MnAuCoGe (F-43m, cubic), in the MnRhCoGe lattice / hybrid DFT (HSE06) / magnetic moment per atom: 1.58 μ_B/atom
Fe5Co2Pt (R3m, rhombohedral), in the Fe5Co2Ni lattice / HISS / magnetic moment per atom: 2.39 μ_B/atom